| formula | symmetry | case | method | remark | computed max. energy gap near E_F [eV] | computed gap between the highest occupied and lowest unoccupied levels [eV] | cell spin magnetic moment [Bohr magnetons] | highest spin magnetic moment among all atomic sites [Bohr magnetons] |
|---|---|---|---|---|---|---|---|---|
| MgCrGaS₄ | Imma | V_Cr×, 28-atom supercell | hybrid DFT (HSE06) | doubtful: the moment doesn't fit the electron count, so bands are partly filled on this k-mesh | 0.464 | 0.000 | 11 | 2.964 |